Compound  Space group  System  Functional  Result
monoclinic C2 Ge3 Si4 Sn1  Cm  -1% uniaxial strain along [001]  PBEsol  volume per atom 17 Å^3/atom
tetragonal Mo1 O6 Re1  P42₁2  -  PBE  volume per atom 14 Å^3/atom
Mg3Hf2O7  Cmc21  -  PBEsol  ΔEf -3.2 eV atom⁻¹
Gd3CoAu2Cu3  R-3  -  PBE+U  largest on-site spin moment 6.970 μB